DFT results

At the r2SCAN and HSE06 level, Ca$_{2}$FeN$_{2}$ (#12) shows an electronic permittivity of 6.40, an ionic permittivity of 8.99, a refractive index of 2.53, a birefringence of 0.265, a reflectance below the gap of 0.188 and an electronic polarisability of 12.0 Å³ per formula unit.